DFT results

formula, system, method, work function [eV]
Pt3Te2, "sheet, +2% biaxial strain in its plane", rSCAN, 4.25